Computed values

Calculations on a free-standing ZrO2 slab (parent phase: monoclinic P21/c, orientation: (001), cation layers: 6) (2×1 in-plane supercell, bare slab, 1 Al replacing Zr plus 1 F replacing O in a 54 Å² cell, dopants in the topmost cation layer) with r2SCAN+rVV10 (remark: this method missed its lab check) yield a segregation energy from the film's middle (negative if favorable) of -1.684 eV per Al. Calculations on a free-standing (111) film of 6 cation layers cut from monoclinic (P21/c) HfO2 (bare, doped with 2 Al for Hf and 1 O vacancy per 49 Å² cell, dopants in the second cation layer) with r2SCAN+rVV10 (remark: this method missed its lab check) yield a segregation energy from the film's middle (negative if favorable) of -0.484 eV per Al. Calculations on a self-supporting (101)-cut sheet of tetragonal anatase (I41/amd) TiO2 made up of 6 layers of cations (2×1 cell, bare, 1 Al_Ti + 1 H_i per 39 Å² cell, dopants in the second cation layer) with LDA on r2SCAN+rVV10 geometries (remark: the same calculation in r2SCAN+rVV10 missed its lab check) yield a segregation energy from the film's middle (negative if favorable) of -0.085 eV per Al.